DFT results

| Crystal | Symmetry | Case | Functional | Remark | Result |
|---|---|---|---|---|---|
| bixbyite In2O3 | Ia-3 | N on O's site next to Sn on In's site, charge +1, C1 symmetry, atom: the defect's N, with 1 Sn and 3 In as neighbours | DFT (r2SCAN) | - | highest single-atom vibrational wavenumber with all other atoms frozen 604 1/cm; Einstein wavenumber along the intermediate principal axis (all other atoms fixed) 464 1/cm; single-atom vibrational frequency in the softest direction with all other atoms frozen 353 1/cm |
| sapphire (alumina) | - | N_{O}–Si_{Al} center, charge +1, C1 symmetry, atom: the defect's N, with 1 Si and 3 Al as neighbours | PBEsol at r²SCAN's lattice | - | highest single-atom vibrational wavenumber with all other atoms frozen 727 1/cm |
| monoclinic hafnium oxide | P2_1/c | N_{O}–Sn_{Hf} center, charge +2, at a 3-fold site of O, C1 symmetry, atom: the defect's N, with 1 O and 2 Hf as neighbours | DFT (r2SCAN) | - | highest single-atom vibrational wavenumber with all other atoms frozen 771 1/cm; Einstein wavenumber along the intermediate principal axis (all other atoms fixed) 587 1/cm; single-atom vibrational frequency in the softest direction with all other atoms frozen 350 1/cm |
| hexagonal lanthanum oxide | - | Hf_{La}–O_{i} center, charge +1, at a 6-fold site of O, C1 symmetry, atom: the defect's O, with 1 O, 1 Hf and 3 La as neighbours | DFT (r2SCAN) | - | highest single-atom vibrational wavenumber with all other atoms frozen 688 1/cm; Einstein wavenumber along the intermediate principal axis (all other atoms fixed) 399 1/cm; single-atom vibrational frequency in the softest direction with all other atoms frozen 294 1/cm |
| zinc telluride (ZnTe) | F-43m | Cl_{Te}, charge +1, C3v symmetry, atom: the defect's Cl, with 3 Zn as neighbours | HSE06 at r²SCAN's lattice | - | largest wavenumber from the one-atom partial Hessian (rest of the 64-site supercell frozen, one k-point) 129 1/cm |
| wurtzite GaN | P63mc | Mg on Ga's site next to interstitial F, charge 0, Cs symmetry, atom: the defect's F, with 1 N and 1 Mg as neighbours | DFT (r2SCAN) | - | highest single-atom vibrational wavenumber with all other atoms frozen 655 1/cm; Einstein wavenumber along the intermediate principal axis (all other atoms fixed) 233 1/cm; single-atom vibrational frequency in the softest direction with all other atoms frozen 119 1/cm |
| cubic scandium oxide | - | Al_{Sc}–N_{O} center, charge 0, C1 symmetry, atom: the defect's N, with 1 Al, 3 Sc and 2 O as neighbours | HSE06 at r²SCAN's lattice | - | highest single-atom vibrational wavenumber with all other atoms frozen 565 1/cm |
| cubic indium phosphide | F-43m | N_{P}–P_{In} center, charge 0, C3v symmetry, atom: the defect's P, with 3 P as neighbours | DFT (r2SCAN) | further local modes may be missing | highest single-atom vibrational wavenumber with all other atoms frozen 286 1/cm; Einstein wavenumber along the intermediate principal axis (all other atoms fixed) 286 1/cm; single-atom vibrational frequency in the softest direction with all other atoms frozen 256 1/cm |
| diamond cubic Si | Fd-3m | S on Si's site next to interstitial Ni, charge 0, Cs symmetry, atom: the defect's S, with 1 Ni and 3 Si as neighbours | PBEsol at r²SCAN's lattice | - | largest wavenumber from the one-atom partial Hessian (rest of the 64-site supercell frozen, one k-point) 336 1/cm |
| 4H-SiC | P63mc | Ga on Si's site next to P on Si's site, 4H polytype, charge 0, Cs symmetry, atom: the defect's P, with 4 C as neighbours | RPBE at r²SCAN's lattice | - | highest single-atom vibrational wavenumber with all other atoms frozen 531 1/cm |
| h-boron nitride | - | C_{B}–Si_{B} center, at the measured lattice, charge +1, C1 symmetry, atom: the defect's C, with 3 N as neighbours | hybrid DFT (HSE06) | - | highest single-atom vibrational wavenumber with all other atoms frozen 1269 1/cm |
| wurtzite AlN | P63mc | Ca on Al's site next to interstitial H, charge 0, Cs symmetry, atom: the defect's H, with 1 N as neighbours | DFT (r2SCAN) | - | highest single-atom vibrational wavenumber with all other atoms frozen 3270 1/cm; Einstein wavenumber along the intermediate principal axis (all other atoms fixed) 1016 1/cm; single-atom vibrational frequency in the softest direction with all other atoms frozen 957 1/cm |
| baddeleyite (zirconia) | - | Al_{Zr}–C_{O} center, charge +1, at a 3-fold site of O, C1 symmetry, atom: the defect's C, with 2 O, 1 Al and 1 Zr as neighbours | DFT (r2SCAN) | - | highest single-atom vibrational wavenumber with all other atoms frozen 867 1/cm; Einstein wavenumber along the intermediate principal axis (all other atoms fixed) 660 1/cm; single-atom vibrational frequency in the softest direction with all other atoms frozen 539 1/cm |
| hafnium silicate (HfSiO4) | I4_1/amd | Si_{Hf}–Y_{Hf} center, charge -2, C1 symmetry, atom: the defect's Si, with 3 O as neighbours | HSE06 at r²SCAN's lattice | - | highest single-atom vibrational wavenumber with all other atoms frozen 499 1/cm |
| wurtzite BeO | P63mc | F on O's site, charge -1, Cs symmetry, atom: the defect's F, with 3 Be as neighbours | PBEsol at r²SCAN's lattice | - | highest single-atom vibrational wavenumber with all other atoms frozen 596 1/cm |
| rhombohedral LaAlO3 | R-3c | N on O's site next to Si on Al's site, charge 0, C1 symmetry, atom: the defect's Si, with 1 N and 5 O as neighbours | DFT (r2SCAN) | - | highest single-atom vibrational wavenumber with all other atoms frozen 511 1/cm; Einstein wavenumber along the intermediate principal axis (all other atoms fixed) 452 1/cm; single-atom vibrational frequency in the softest direction with all other atoms frozen 448 1/cm |
| cubic yttrium oxide | - | Al_{Y}–F_{O} center, charge 0, C1 symmetry, atom: the defect's Al, with 4 O as neighbours | DFT (r2SCAN) | - | highest single-atom vibrational wavenumber with all other atoms frozen 463 1/cm; Einstein wavenumber along the intermediate principal axis (all other atoms fixed) 432 1/cm; single-atom vibrational frequency in the softest direction with all other atoms frozen 401 1/cm |